DFT results

| Compound | Method | VBO (film relative to the substrate) [eV] | CBO (film relative to the substrate) [eV] |
|---|---|---|---|
| film of MgSiN2(120) on AlGaN2(010) [wurtzite (10-10)], fit 4 | r2SCAN+rVV10 with HSE06 band edges | -0.390 | 0.809 |
| film of ZnO(0001)A on MgBr2(0001) | r2SCAN+rVV10 with HSE06 band edges | -0.270 | -3.21 |
| film of HfSiO4(100) on InAs(110) | r2SCAN+rVV10 with HSE06 band edges | -3.92 | 3.08 |
| film of cubic C(100) on ScAlN2(010) [wurtzite (10-10)] | r2SCAN+rVV10 with HSE06 band edges | 1.42 | 2.51 |
| P-3m1 CaO2H2(0001) on P-3m1 CaMg2N2(0001) | r2SCAN+rVV10 with HSE06 band edges | -2.92 | -0.0797 |
| film of KMgF3(100) on monoclinic Al2O3(100) | r2SCAN+rVV10 with HSE06 band edges | -2.45 | 0.705 |
| film of CdO(100) on ScNbO4(11-1) | r2SCAN+rVV10 with HSE06 band edges | 0.603 | -3.66 |
| P4/n SrBr2(110) on I-42d CuInSe2(101) | r2SCAN+rVV10 with HSE06 band edges | -2.29 | 2.48 |